DFT results

| Crystal | System | Functional | Remark | Result |
|---|---|---|---|---|
| Ta–ligand bond scission in Ta(N(CH₃)₂)* forming Ta* and N(CH₃)₂* on Al₃Ta(110) with Al termination | - | RPBE//rev-vdW-DF2 | no saddle was found on the path | energy of the proposed path's top above the adsorbed reactant 1.01 eV |
| the reaction N2* → 2 N* on Sc/Si-terminated ScSi(010) (axes c < a < b) | - | RPBE//rev-vdW-DF2 | an earlier saddle may be higher; no saddle was found on the path | energy of the proposed path's top above the adsorbed reactant 0.44 eV; energy of the proposed path's top relative to the gas-phase reactant 0.20 eV |
| hydrogen transfer from adsorbed SiH₂OH to the Si-terminated (10-11) surface of hexagonal MoSi₂ to form adsorbed SiHOH | - | r²SCAN+rVV10//rev-vdW-DF2 | the same calculation in rev-vdW-DF2 missed its lab check; the surface itself rearranges; no saddle was found on the path | energy of the proposed path's top above the adsorbed reactant 0.25 eV |
| Al₃Sc(111), Al/Sc-terminated: CO* → C* + O* | - | rev-vdW-DF2 | this method missed its lab check; no saddle, as the path falls straight to the products | energy of the proposed path's top above the adsorbed reactant 0.49 eV; energy of the proposed path's top relative to the gas-phase reactant -0.68 eV |
| CH₃N(CH₃)CH₂CHN(CH₃)CH₃ transfer from adsorbed Co(CH₃N(CH₃)CH₂CHN(CH₃)CH₃)Cl₂ to the Si-terminated CoSi₂(111) surface to leave adsorbed CoCl₂ | - | RPBE//rev-vdW-DF2 | a bond is so stretched that an adsorbate may be little more than its pieces; the barrier may be far too high, as the path may not begin at the reactant's lowest pose; no saddle was found on the path | energy of the proposed path's top above the adsorbed reactant 0.48 eV |
| SiHOH* → SiOH* + H* on Ru(0001) | - | optB88-vdW//rev-vdW-DF2 | the same calculation in rev-vdW-DF2 missed its lab check; a bond is so stretched that an adsorbate may be little more than its pieces; no saddle was found on the path | energy of the proposed path's top above the adsorbed reactant 0.00 eV |
| splitting of surface-bound AlH₃(N(CH₃)₃) into surface-bound AlH₃ and N(CH₃)₃ fragments on the (0001) face of cobalt | - | RPBE//rev-vdW-DF2 | it probably has a faster way to split; no saddle, and the path may rise further; the top lies below the separated reactants or products | energy of the proposed path's top above the adsorbed reactant 1.02 eV; energy of the proposed path's top relative to the gas-phase reactant -0.68 eV |
| Al(CH₃)₃Br* → Al(CH₃)₃* + Br* on W(110) | - | optB88-vdW//rev-vdW-DF2 | the same calculation in rev-vdW-DF2 missed its lab check; a bond is so stretched that an adsorbate may be little more than its pieces; no saddle, as the path falls straight to the products; further bonds break past the saddle | energy of the proposed path's top above the adsorbed reactant 0.14 eV |
| reaction RuO2* → RuO* + O* on Al-terminated RuAl(100) precovered with 20.5 O per nm² | surface cell area 1.07 nm² | r²SCAN+rVV10//rev-vdW-DF2 | the same calculation in rev-vdW-DF2 missed its lab check on clean surfaces' barriers; the surface itself rearranges; the layer rearranges into a higher form than its reference, and a lower one may exist; an adsorbed state may be short-lived; the layer has a lower arrangement that the search missed; may include a further rebuilding of the surface; no saddle, and the path may rise further | energy of the proposed path's top above the adsorbed reactant 2.15 eV; energy of the proposed path's top above the separately adsorbed products 6.99 eV |
| the reaction SiF2* → SiF* + F* on Ru/Si-terminated CsCl-type RuSi(110) | - | rev-vdW-DF2 | this method missed its lab check; no saddle, and the path may rise further | energy of the proposed path's top above the adsorbed reactant 0.85 eV; energy of the proposed path's top relative to the gas-phase reactant -1.48 eV |
| decomposition of adsorbed RhCl(CO)2 to adsorbed RhCl(CO) and adsorbed CO on Rh(111) with 9.9 preadsorbed O atoms per nm² | slab area 1.01 × 10⁻¹⁴ cm² per cell | rev-vdW-DF2 | this method missed its lab check on clean surfaces' barriers; the layer rearranges into a higher form than its reference, and a lower one may exist; the search may have missed a lower arrangement of the layer; the barrier may be far too high, as the top wasn't joined to the reactant; no saddle, as the path falls straight to the products | energy of the proposed path's top above the adsorbed reactant 1.04 eV; energy of the proposed path's top relative to the gas-phase reactant -0.91 eV |
| the reaction Mo(NH)(PF3)* → Mo(NH)* + PF3* on Mo/N-terminated β-Mo2N(001) | - | optB88-vdW//rev-vdW-DF2 | the same calculation in rev-vdW-DF2 missed its lab check; an earlier saddle may be higher; no saddle was found on the path; further bonds break past the saddle | energy of the proposed path's top above the adsorbed reactant 0.69 eV |
| surface decomposition of SiBrI₃* to SiI₃* + Br* on the Si termination of Mo₃Si(110) | - | optB88-vdW//rev-vdW-DF2 | the same calculation in rev-vdW-DF2 missed its lab check; it probably has a faster way to split; no saddle was found on the path | energy of the proposed path's top above the adsorbed reactant 0.42 eV; energy of the proposed path's top relative to the gas-phase reactant -2.07 eV |
| *SiICH₂CHCH₂ → *CH₂CHCH₂ + *SiI on the Si-terminated (111) facet of NiSi₂ | - | optB88-vdW//rev-vdW-DF2 | the same calculation in rev-vdW-DF2 missed its lab check; no saddle, as the path falls straight to the products | energy of the proposed path's top above the adsorbed reactant 0.65 eV |
| the reaction MoCp(CO)(NO)* → Mo(CO)(NO)* + (Cp)* on Mo(110) | - | RPBE//rev-vdW-DF2 | a much lower path may exist; an earlier saddle may be higher; no saddle, and the path may rise further | energy of the proposed path's top above the adsorbed reactant 2.42 eV |
| reaction Cu(acac)2* → Cu(acac)* + acac* on Al-terminated θ-CuAl2(001) precovered with 1.6 CH3CH(CH2)CH3 per nm² | 1.83 nm² cell, acac: acetylacetonate | rev-vdW-DF2 | this method missed its lab check on clean surfaces' barriers; a bond is so stretched that an adsorbate may be little more than its pieces; the layer rearranges into a lower form than its reference; a pose with a barely broken bond is lower; an adsorbed state may be short-lived; it may split as it lands; the surface itself rearranges; counts from the reactant's rearranged layer; no saddle, as the path falls straight to the products; the top lies below the separated reactants or products | energy of the proposed path's top above the adsorbed reactant -0.01 eV |